Computed values

| Formula | Space group | System | Functional | Shortest Y–O separation, defect charge +2 [angstrom] | Y dopant offset from the lattice site at q = +2 [angstrom] | Shortest Y–O separation, defect charge +1 [angstrom] | Y dopant offset from the lattice site at q = +1 [angstrom] |
|---|---|---|---|---|---|---|---|
| anatase TiO2 | I41/amd | Y on Ti's site | r²SCAN | 2.09 | 0.12 | 2.13 | 0.13 |